Simulation summary

1. the reaction Ru(tmm)(CO)* → Ru(tmm)* + CO* on Ru(10-15), tmm: trimethylenemethane: RPBE//rev-vdW-DF2 (remark: this method puts whole depositions too far uphill) energy change of the surface reaction, each species adsorbed on its own 0.27 eV
2. diamond cubic silicon, Zn-B pair (Zn_Si–B_Si), lowest formation energy configuration for each q: r²SCAN (remark: the spin is unsure) defect relaxation volume for q = 0 -9.4 Å3, biaxial strain coefficient of the defect formation energy ((001) plane, tensile positive), lowest value over all orientations, charge state 0 35 meV/%, (dE_f/dε_∥)_max over orientations, (001) biaxial strain, tension positive, q = 0 90 meV/%, strain sensitivity of the defect formation energy under [110] uniaxial tensile stress, signed minimum over orientations (q = 0) -20 meV/%, maximum ∂E_form/∂ε over orientations, uniaxial tension along [110] with lateral relaxation, charge state 0 47 meV/%
3. ZnInGaO₄ (indium gallium zinc oxide) [R3m, No. 160], Be at the Ga position (Be_Ga), ordered host, 1×10²⁰ defects per cm³ in charge state -1, excluding free-carrier scattering: PBEsol (partly with r2SCAN force constants) + T-matrix and Boltzmann transport (remark: the same calculation in r2SCAN missed its lab check on dopants that give free carriers; the real, disordered material conducts heat much less well) mean inverse phonon lifetime at 0.5 THz from the defect mass difference alone 0.0046 ns⁻¹, mean inverse phonon lifetime at 1 THz from the defect mass difference alone 0.068 ns⁻¹, mean inverse phonon lifetime at 1.5 THz from the defect mass difference alone 0.33 ns⁻¹, mean inverse phonon lifetime at 2 THz from the defect mass difference alone 0.90 ns⁻¹, mean inverse phonon lifetime at 3 THz from the defect mass difference alone 1.9 ns⁻¹, mean inverse phonon lifetime at 4 THz from the defect mass difference alone 5.9 ns⁻¹
4. melt-quenched TaN thin film on CsCl-type IrAl(110), layer areal density 43 atoms/nm², average of 2 samples, 101 Å² in-plane cell: PBEsol+SOC + Boltzmann transport (remark: the same calculation in r2SCAN missed its lab check on pure metals; a learned potential made the layer; a wider cell would probably scatter more) non-specularity 1 − p of electron scattering (0 if specular) 0.350, current-direction-averaged slope of film resistivity versus inverse thickness per surface, thick-film limit 15.17 μΩ cm nm, dρ/d(1/t) per surface in the thick-film limit, J ∥ [001] 10.32 μΩ cm nm, dρ/d(1/t) per surface in the thick-film limit, J ∥ [11̄0] 19.88 μΩ cm nm
5. vapor-phase MnH(CO)₃ splitting into neutral MnH(CO)₂ and CO fragments: ωB97M-V//ωB97X-D3(BJ) (remark: not checked against measurements; a ground state's spin is unsure) dissociation energy at 0 K 0.75 eV
6. nitrogen incorporated in place of oxygen in an amorphous In-Ga-O network (In-to-Ga ratio of 3 to 1), n-type limit (EF at the CBM), chemical potentials set by ½N₂ and ½O₂, original first shell of the O site: Ga at 1.95 Å, In at 2.14, 2.26 and 2.45 Å: HSE (remark: a learned potential made the glass; not checked against measurements, and a related check on crystals missed; one site in one model) energy required to form the defect in charge state +1 5.54 eV, energy required to form the defect in charge state -1 4.24 eV
7. OSG (SiCOH) with two methyl groups per three Si atoms (modeled as Si₂₇C₁₈O₄₅H₅₄), one HF molecule: rev-vdW-DF2 on r2SCAN+rVV10 geometries (remark: not checked against measurements; the glass is a bond-switching model) solution energy at the most stable site (relative to the free gas, negative if bound, median of 5 cells) -0.52 eV
8. hydrogenated amorphous silicon carbonitride (SiCN:H) with 21% H (modelled as Si46N32C26H28), one Ar atom, at one cell's lowest site, centred 2.08 Å from the nearest atom of the undisturbed glass, closest contact Ar to H 2.59 Å: PBE0-D3(BJ) on r2SCAN+rVV10 geometries (remark: not checked against measurements; the glass is a bond-switching model; bonds of the glass change) dissolution energy (referenced to the free gas, negative if favorable) -0.12 eV
9. β-silicon nitride, Si vacancy (V_Si), spin magnetic moments of 1 and 0 μB in charge states -3 and -4, respectively: HISS (remark: an unsure charge correction; such values missed their lab check) vertical emission energy for radiative electron capture at charge state -3 1.78 eV, vertical excitation energy from the defect level to the CBM, initial charge state -4 3.65 eV, vertical emission energy for radiative capture of a hole by the defect in charge state -4 2.97 eV, vertical excitation energy from the VBM to the defect level, initial charge state -3 4.85 eV
10. Mn at the Σ5 symmetric tilt GB in bcc Mo with boundary plane (310) and tilt axis [001], substitutional solute on the Mo site, 6.37 atoms nm⁻²: LDA (remark: the functionals differ on the solute's moment) μ(Mn solute) 1.19 μ_B
11. Ar–Te pair (neutral atoms, isolated), head-on approach along the lowest potential curve found, at the stated c.m. energy: scalar-relativistic MP2 (remark: not checked against measurements) closest-approach distance at 1000 eV 0.599 Å, closest-approach distance at 3000 eV 0.4034 Å
12. aqueous cleavage of the Si-H bond of Si(OSiH3)3-H (a cluster model of silicon's native oxide) by HF2⁻ with NH4⁺, with 3 extra water molecules treated explicitly, 1 mol L⁻¹ preassembled etchant, via an associative pathway: LC-ωPBE-D3(BJ)/SMD//B3LYP-D4 (remark: this method missed its lab check; the change with temperature is unreliable) decadic logarithm of the Eyring–Polanyi rate per bond in s⁻¹ at 80 °C with the pre-formed etchant complex at 1 mol dm⁻³ -0.7
13. amorphous SiO2 with 4.1 OH per nm², reaction [CO2]H* + RuO4 → [CO2]ORuO2(OH)* at a full inhibitor layer of HCOOH (bound by HCOOH + OH* → CHO2* + H2O; 4.1 per nm²), 1.45 nm² cell: HSE06-D3(BJ)//r2SCAN+rVV10 (remark: not checked against measurements; an unconfirmed saddle; one patch of a glass that a learned potential made; the slab has a lower form) apparent activation energy relative to the separated reactants 0.23 eV, activation energy Ea referenced to the adsorbed state 0.93 eV
14. gas-phase dissociative ionization e⁻ + AlEtCl2 → AlEtCl⁺ + Cl + 2 e⁻: r2SCAN-D4//ωB97X-D3(BJ) (remark: not checked against measurements) thermodynamic threshold (T = 0 K) 11.98 eV
15. tetragonal (P42/nmc) HfO2, clamped to the polar phase's (001) plane at 0% biaxial strain, in its own lowest orientation: LDA (remark: the same calculation in r2SCAN+rVV10 missed its lab check) energy relative to the polar o-phase (Pca2_1) film 76.8 meV per formula unit
16. gas-phase dissociation SnCl3(OtBu) → SnCl3 + OtBu: PBE0-D3(BJ)//ωB97X-D3(BJ) (remark: not checked against measurements) dissociation energy at 0 K 2.99 eV
17. 1T-hafnium disulfide [P3̄m1, No. 164], F at the S position (F_S), atoms exchanged with reservoirs of the pure elements: HSE (remark: not checked against measurements) defect formation energy E^f for a mid-gap Fermi level -2.60 eV, ground-state defect charge for EF − EV = Eg/2 1 e, defect formation energy of the +1 charge state for EF at the valence band edge -3.51 eV, defect formation energy of the 0 charge state for EF at the valence band edge -1.75 eV
18. a 5-atom Pt cluster on bare tetragonal W2N(001), of the β-Mo2N type, lowest form found, unreacted with the surface: RPBE (remark: the same calculation in r2SCAN+rVV10 missed its lab check; rests on an intact structure that is metastable against reacting with the surface; the surface is metastable, as it has a lower form) energy gain per atom on clustering of isolated adatoms (positive if clustering is favourable) -0.16 eV, adatom detachment energy (one atom, final state an isolated adatom) 0.27 eV, formation energy per atom relative to the bulk metal -0.55 eV, per-atom atomization energy of the supported cluster, to free atoms and the bare surface 5.38 eV
19. an adlayer of NO on Ni-terminated δ-Ni2Si(100) (axes b < a < c), 1.05 nm² cell: RPBE//rev-vdW-DF2 (remark: not checked against measurements) adsorption energy per adsorbate averaged over the adlayer, 1.0 per square nanometre, negative if bound -1.77 eV, adsorption energy per adsorbate averaged over the adlayer, 3.8 per square nanometre, negative if bound -1.78 eV, adsorption energy per adsorbate averaged over the adlayer, 4.8 per square nanometre, negative if bound -1.66 eV, adsorption energy per adsorbate averaged over the adlayer, 5.7 per square nanometre, negative if bound -1.52 eV, adsorption energy per adsorbate averaged over the adlayer, 7.6 per square nanometre, negative if bound -1.37 eV, adsorption energy per adsorbate averaged over the adlayer, 9.6 per square nanometre, negative if bound -1.16 eV
20. Si₃H₈(a) + F(a) → SiH₃SiH₂SiH₂(a) + HF(a) on Mo₃Si(110) (Si-terminated): harmonic transition-state theory on rev-vdW-DF2 (remark: this method missed its lab check on barriers) log10 of the forward rate coefficient in s⁻¹ per surface site at 200 °C, for unit coverages of the reactants -3.2, log10 of the forward rate coefficient in s⁻¹ per surface site at 300 °C, for unit coverages of the reactants -0.3, log10 of the forward rate coefficient in s⁻¹ per surface site at 400 °C, for unit coverages of the reactants 1.7
21. alpha-Al2O3 [R-3c], Ge on Al's site next to a vacancy of Al, charge -2, atom: Ge with 6 O at 1.85 to 1.94 Å, part of the defect: r2SCAN ΔSCF (remark: such values missed their lab check) Ge 2p core-level binding energy shift relative to substitutional Ge on the Al site in charge state +1 -1.58 eV, initial-state Ge 2p binding-energy shift with respect to the Ge_Al defect with charge +1 -1.63 eV, final-state screening term in ΔEB(Ge 2p) relative to Ge_Al(q = +1) 0.05 eV
22. the gas-phase dissociative ionization e⁻ + WI2 → WI⁺ + I + 2 e⁻: B2GP-PLYP-D3(BJ)//ωB97X-D3(BJ) (remark: not checked against measurements; includes a large, rough spin-orbit shift) thermodynamic threshold (T = 0 K) 10.84 eV
23. amorphous mixed oxide of indium, gallium and zinc in the atomic proportions 1:3:6, O atom (neighbours Ga at 1.79 Å (which has 4 O), Zn at 1.89 Å (4 O), Zn at 1.92 Å (3 O); 2.54 Å from the defect) at interstitial H (charge -1; as H on metal; nearest metals Zn at 1.7 Å, Zn at 1.7 Å, Ga at 2.6 Å, Zn at 2.7 Å and Ga at 3.0 Å): LAK on r2SCAN geometries (remark: such values missed their lab check; a learned potential made the glass; usually not the lowest form at this charge) ¹⁷O NMR quadrupolar coupling parameter C_Q 3.39 MHz, electric-field-gradient (EFG) asymmetry η 0.77
24. cyclo[CCH(O)CH₂CH₂CCHCH₂CH₂](ads) + O(ads) → cyclo[CCH(O)CH₂CH₂CCHCH₂CH](ads) + OH(ads) on Rh(211): harmonic transition-state theory on optB88-vdW//rev-vdW-DF2 (remark: the same calculation in rev-vdW-DF2 missed its lab check on barriers) log10 of the forward rate coefficient in s⁻¹ per surface site at 200 °C, for unit coverages of the reactants -2.8, log10 of the forward rate coefficient in s⁻¹ per surface site at 300 °C, for unit coverages of the reactants 0.0, log10 of the forward rate coefficient in s⁻¹ per surface site at 400 °C, for unit coverages of the reactants 2.0, log10 of the reverse rate constant in s⁻¹ at 300 °C, per site at unit coverages -5.8
25. hydroxylated (111) surface of bixbyite-type In₂O₃ with a bridging OH coverage of 3.4 nm⁻², surface O atom (bonded to In, and to Mo of the adsorbate; 0.8 Å above the adsorbate-free surface's top heavy atom) beside the adsorbed product of the step O-H* + MoO2Cl2 → O-MoO2Cl* + HCl, coverage 0.56 × 10¹⁴ cm⁻²: r2SCAN on r2SCAN+rVV10 geometries (remark: the product may have lower forms) net Bader charge of the oxygen atom in the ground state -0.92 e
26. gaseous CoOBr, name: bromooxocobalt: PBE0-D3(BJ)//ωB97X-D3(BJ) (remark: not checked against measurements) adiabatic ionization energy (rearranged cation) 10.14 eV, vertical electron affinity (VEA) 2.69 eV, adiabatic EA 2.72 eV, first VDE of the corresponding monoanion 2.81 eV
27. bare Ge(100), with buckled dimers (p(2×2)), surface Ge atom (bonded to 3 Ge, and to Si of the adsorbate; 0.4 Å below the adsorbate-free surface's top heavy atom) beside reacted trisilylamine (split into H8NSi3 (on Ge) and H (on Ge)), coverage 0.78 per nm²: r2SCAN ΔSCF on r2SCAN+rVV10 geometries (remark: its lab check passed, but had no case like this; a 3p hole stands in for the 3d one; other products may be lower) Ge 3d5/2 binding energy (referenced to the vacuum level of the adsorbate-free surface, calibrated to one measured line) 33.89 eV, Ge 3d5/2 binding energy shift relative to the substrate peak 0.10 eV, initial-state part of BE(Ge 3d5/2) − BE(substrate Ge 3d5/2) 0.00 eV, screening component of the substrate-referenced germanium 3d5/2 binding-energy shift 0.10 eV
28. wurtzite AlN co-doped with Mg (16.7% of cation sites) and Si (16.7% of cation sites), (0001) thin film under -3% biaxial strain, one quasirandom Al₃₂Mg₈Si₈N₄₈ supercell: r2SCAN+rVV10 (remark: this method missed its lab check) k_t² 2.5 %
29. the gas-phase dissociative electron attachment e⁻ + 1-C6H12 → CH3CH2CHCH2CHCH2 + H⁻, parent molecule: 1-hexene: r2SCAN-D4//ωB97X-D3(BJ) (remark: not checked against measurements) thermodynamic threshold (T = 0 K) 3.29 eV
30. otherwise clean Si₀.₅Ge₀.₅(001)-(2×1) coherently strained to Si (−2.0% strain), reaction BCl2* → BCl* + Cl* (decomposition of an adsorbed fragment; the group's Cl moves to a surface Si atom that is two bonds from its site, and its B atom bonds to a surface Ge atom that is two bonds from its site) at the two atoms of one dimer (Si-BCl2 and Si-Cl), surface supercell of 2.36 nm²: transition-state theory on r2SCAN+rVV10 (remark: this method missed its lab check on barriers; a state with two lone dangling bonds may have a lower, spin-polarized form; one random arrangement of the alloy) log10(k/s⁻¹) from the start of the reaction path at 400 °C 7.6, log10(k/s⁻¹) from the start of the reaction path at 600 °C 8.8, log10(k/s⁻¹) from the start of the reaction path at 800 °C 9.5, log10(k/s⁻¹) from the start of the reaction path at 1000 °C 10.0
31. Σ51 (117)[1-10] symmetric tilt grain boundary in fluorite NiSi2: r²SCAN (remark: a lower structure may exist; may depend on the cell's size) distance from the center of the largest interstitial hole to the nearest nucleus 2.58 Å
32. P–Sr pair (neutral atoms, isolated), pair energy minus the sum of the isolated-atom energies, lowest state found: scalar-relativistic r2SCAN (remark: not checked against measurements) pair interaction energy at an interatomic distance of 0.2 Å 10581.8 eV, pair interaction energy at an interatomic distance of 0.25 Å 6503.5 eV, pair interaction energy at an interatomic distance of 0.3 Å 4235.5 eV, pair interaction energy at an interatomic distance of 0.35 Å 2913.5 eV, pair interaction energy at an interatomic distance of 0.4 Å 2100.0 eV, pair interaction energy at an interatomic distance of 0.45 Å 1552.6 eV